When a (100)-oriented surface of K2PtH4 (P4_2/mnm) (13.9 Å film) is calculated with TM, the calculated band gap Eg is 2.91 eV.
When a (001)-oriented surface of TlCO2H (Pnna) (8.7 Å film) is calculated with r2SCAN+SOC, the calculated band gap Eg is 3.22 eV.